Mn at the coincidence interface of Ru(0001) with Ti(0001), one solute atom per 1.01 nm², matched at 16:13 surface cells, rotated by 13.9°, Ti strained by 2.2% and 2.2% | r2SCAN meta-GGA (remark: not checked against measurements; an idealized interface, with no sites tried inside the Ti; the conductor would break within itself first) | ΔE_seg (free surface) for a solute moving from a bulk Ru substitutional site onto the Ru fracture surface, negative if bound: -0.72 eV
Si at the coincidence interface of Ru(0001) with TiN(001), one solute atom per 1.01 nm², matched at 16:11 surface cells, rotated by 4.3°, TiN strained by 3.1% and -0.2% | r2SCAN meta-GGA (remark: not checked against measurements; an idealized interface, with no sites tried inside the TiN) | ΔE_seg (free surface) for a solute moving from a bulk Ru substitutional site onto the Ru fracture surface, negative if bound: -1.24 eV
Y at the (10-12)[1-210] symmetric tilt grain boundary in hcp Ru, one solute atom per 0.69 nm² | r2SCAN meta-GGA (remark: not checked against measurements) | free surface segregation energy E_seg (bulk Ru substitutional reference, as-cleaved solute site, exothermic negative): -2.51 eV
Ru(0001)/β-Si₃N₄(0001) CSL heterointerface containing Cr, areal solute density 1/1.58 nm⁻², commensurate 25:3 surface cells, θ = 30°, ε(Si₃N₄) = 2.6%, 2.6% | r2SCAN meta-GGA (remark: not checked against measurements; an idealized interface, with no sites tried inside the Si3N4; the fracture surfaces are metastable; includes a transfer of charge that parted faces wouldn't have) | E_seg^FS, solute from a bulk substitutional site in Ru to the Si₃N₄ fracture surface (negative = binding): -0.40 eV
nickel at the coincidence-lattice interface between Ru(0001) and the N-terminated (0001) face of WC-type TaN, areal solute density 1/1.01 nm⁻², commensurate 16:13 surface cells, θ = 13.9°, ε(TaN) = 2.2%, 2.2% | r2SCAN meta-GGA (remark: not checked against measurements; an idealized interface, with no sites tried inside the TaN; the fracture surfaces are metastable) | E_seg^FS, solute from a bulk substitutional site in Ru to the TaN fracture surface (negative = binding): -0.35 eV